[PET-OMAD-S (machine-learned potential)] tetragonal TaPdRhAl (space group I4/mmm): transverse elastic wave velocity in the polycrystal = 2.829 km/s, θD from the mean sound velocity = 385.5 K
[rVV10] monoclinic AlPSe₃ (space group C2/m): average distance from the P site to its 3 nearest neighbors = 2.374 Å
[LDA] Zr4PdAg (space group Cmmm): average volume per atom = 19.5 Å³/atom
[PBEsol] monoclinic ScSO (space group Cm): average volume per atom = 15.0 Å³/atom
[PBEsol] rhombohedral Mg₃Zn₄Se₇ (space group R3): softest optical mode frequency at q = 0 (negative if unstable) = 66.32 cm^-1, ε∞ (isotropic average) = 6.107, mean long-wavelength refractive index = 2.471
[r²SCAN] orthorhombic Cd₅Hg₂S₆Se (space group Imm2): average volume per atom = 26.0 Å³/atom
[r²SCAN] rhombohedral HgZn₃S₂Te₂ (space group R3m) (remark: without LO-TO splitting): highest optical phonon frequency at Γ = 326 cm^-1
[PBEsol] B2 CoAl (space group Pm-3m): near-Fermi-level density of states (DOS, window half-width ≈ 0.4 eV) = 0.503 states/eV per atom